Compound, System, Method, Remark, Result
"Si(100)-2×1 surface saturated with H–Si–Si–NH₂ dimers, all oriented the same way within a row", "Cl atom (in ClH2Si; bonded to Si; accepting an H bond from N) of the adsorbed product of the step N-H* + SiH2Cl2 → N-SiH2Cl* + HCl, 0.85 nm⁻² coverage", HSE06 ΔSCF on r2SCAN+rVV10 geometries, "its lab check passed, but had no case like this; the product may have lower forms", "Cl 2p3/2 core-level binding energy (CLBE, from the surface's pre-adsorption vacuum level, aligned to one measured peak) 204.21 eV"
clean Co(0001), "Cl atom (bonded to B, and to Co of the surface; one of 3 alike) of intact adsorbed BCl3, 1.19 nm⁻² coverage", PBEsol ΔSCF on r2SCAN+rVV10 geometries, "its lab check passed, but had no case like this; at best metastable, as a reacted form is lower", "Cl 2p3/2 BE (vs. E_F, one-point calibration to experiment) 199.17 eV"
pristine TiN (100) facet, "Cl atom (bonded to Mo, and to Ti of the surface; one of 3 alike) of intact adsorbed MoOCl4, 0.86 nm⁻² coverage", PBEsol ΔSCF on r2SCAN+rVV10 geometries, "its lab check passed, but had no case like this; partly dissociated, with a bond stretched by over 18%; may be in another magnetic state", "Cl 2p3/2 BE (vs. E_F, one-point calibration to experiment) 198.69 eV"
AlN(0001) with 0.75 ML OH and 0.25 ML H₂O together capping every top Al atom, "Cl atom (in ClH2Si; bonded to Si; accepting 2 H bonds from O) of reacted SiH2Cl2 (split into ClH2Si (on O) and Cl (with no bond to the surface)), 1.00 nm⁻² coverage", HSE06 ΔSCF on r2SCAN+rVV10 geometries, "its lab check passed, but had no case like this; the slab has an unscreened polarization field; the surface is metastable, as it has a lower form; the slab's own field lowers the top's lines by roughly 0.55 eV against the substrate's; other products may be lower", "Cl 2p3/2 core-level binding energy (CLBE, from the surface's pre-adsorption vacuum level, aligned to one measured peak) 204.32 eV"
bare wurtzite ZnO(10-10), "Cl atom (in Cl3Si; bonded to Si; Cl-Si 2.02 Å; one of 2 alike) of the adsorbed product of the step Si2Cl6 → SiCl3* + SiCl3* (SiCl3 = trichlorosilyl), coverage 0.75 per nm²", PBEsol ΔSCF on r2SCAN+rVV10 geometries, "its lab check passed, but had no case like this; the product may have lower forms", "Cl 2p3/2 core-level binding energy (CLBE, from the surface's pre-adsorption vacuum level, aligned to one measured peak) 205.39 eV"
(111)-oriented bixbyite In₂O₃ with a bare surface, "Cl atom (bonded to 2 In of the surface) of reacted SiCl4 (split into Cl3Si (on O) and Cl (on In)), 0.56 nm⁻² coverage", r2SCAN ΔSCF on r2SCAN+rVV10 geometries, "its lab check passed, but had no case like this; other products may be lower", "Cl 2p3/2 core-level binding energy (CLBE, from the surface's pre-adsorption vacuum level, aligned to one measured peak) 203.36 eV"
"Mo(110), with half a layer of O in threefold hollows (2×1)", "Cl atom (bonded to Hf, and to 2 Mo of the surface) of intact adsorbed HfCp2Cl2, coverage 0.89 per nm²", r2SCAN ΔSCF on r2SCAN+rVV10 geometries, "its lab check passed, but had no case like this", "Cl 2p3/2 BE (vs. E_F, one-point calibration to experiment) 198.97 eV"
clean (101)-oriented anatase-type TiO₂ surface, "Cl atom (in Cl3Si; bonded to Si) of reacted SiCl4 (split into Cl3Si (on O and Ti) and Cl (on Ti)), 0.86 nm⁻² coverage", PBEsol ΔSCF on r2SCAN+rVV10 geometries, "its lab check passed, but had no case like this; other products may be lower", "Cl 2p3/2 core-level binding energy (CLBE, from the surface's pre-adsorption vacuum level, aligned to one measured peak) 205.47 eV"
amorphous Ta₂O₅ with a surface OH density of 4.7 nm⁻², "Cl atom (in AlCl2; bonded to Al) of the adsorbed product of the step O-H* + AlCl3 → O-AlCl2* + HCl, 0.79 nm⁻² coverage", HSE06 ΔSCF on r2SCAN+rVV10 geometries, "its lab check passed, but had no case like this; one small patch, and a learned potential made the glass; the surface is metastable, as it has a lower form; the product may have lower forms", "Cl 2p3/2 core-level binding energy (CLBE, from the surface's pre-adsorption vacuum level, aligned to one measured peak) 202.93 eV"
pristine GaN (101̄0) facet, "Cl atom (bonded to Ga of the surface) of reacted Si2Cl6 (split into Cl4Si2 (on Ga and N) and 2 × Cl (on Ga)), 1.01 nm⁻² coverage", r2SCAN ΔSCF on r2SCAN+rVV10 geometries, "its lab check passed, but had no case like this; other products may be lower", "Cl 2p3/2 core-level binding energy (CLBE, from the surface's pre-adsorption vacuum level, aligned to one measured peak) 202.80 eV"
clean monoclinic HfO₂(001) slab, "Cl atom (bonded to B) of intact adsorbed BCl3, 0.95 nm⁻² coverage", r2SCAN ΔSCF on r2SCAN+rVV10 geometries, "its lab check passed, but had no case like this; the surface is metastable, as it has a lower form; at best metastable, as a reacted form is lower; a bond of the surface opens", "Cl 2p3/2 core-level binding energy (CLBE, from the surface's pre-adsorption vacuum level, aligned to one measured peak) 204.96 eV"
"hydroxylated monoclinic ZrO2(-111), with 4.5 bridging OH per nm²", "Cl atom (bonded to Mo; one of 2 alike) of intact adsorbed MoOCl4, coverage 0.75 per nm²", HSE06 ΔSCF on r2SCAN+rVV10 geometries, "its lab check passed, but had no case like this; a bond of the surface opens", "Cl 2p3/2 core-level binding energy (CLBE, from the surface's pre-adsorption vacuum level, aligned to one measured peak) 202.92 eV"
bare amorphous Al2O3, "Cl atom (in BCl2; bonded to B) of reacted BCl3 (split into BCl2 (on Al and O) and Cl (on Al)), coverage 0.90 per nm²", r2SCAN ΔSCF on r2SCAN+rVV10 geometries, "its lab check passed, but had no case like this; one small patch, and a learned potential made the glass; other products may be lower", "Cl 2p3/2 core-level binding energy (CLBE, from the surface's pre-adsorption vacuum level, aligned to one measured peak) 205.20 eV"
OH/NH-terminated β-Si₃N₄(0001) with 6.0 OH nm⁻² and 6.0 NH nm⁻², "Cl atom (bonded to B; accepting 2 H bonds from O) of intact adsorbed BCl3, 0.67 nm⁻² coverage", HSE06 ΔSCF on r2SCAN+rVV10 geometries, "its lab check passed, but had no case like this; the surface is metastable, as it has a lower form; a bond of the surface opens", "Cl 2p3/2 core-level binding energy (CLBE, from the surface's pre-adsorption vacuum level, aligned to one measured peak) 204.25 eV"
pristine NiAl (110) facet, "Cl atom (bonded to Nb) of intact adsorbed NbCl5, 1.08 nm⁻² coverage", r2SCAN ΔSCF on r2SCAN+rVV10 geometries, "its lab check passed, but had no case like this; a charge-transfer final state, so the main line may lie higher", "Cl 2p3/2 BE (vs. E_F, one-point calibration to experiment) 197.42 eV"
clean Rh(111), "Cl atom (bonded to W, and to 2 Rh of the surface; one of 2 alike) of intact adsorbed WCl6, 1.01 nm⁻² coverage", PBEsol ΔSCF on r2SCAN+rVV10 geometries, "its lab check passed, but had no case like this; at best metastable, as a reacted form is lower", "Cl 2p3/2 BE (vs. E_F, one-point calibration to experiment) 199.16 eV"